Calculated properties

According to DFT-HSE06, HgCd3SeS3 (space group Imm2) has an atomic volume of 26.5 Å^3/atom.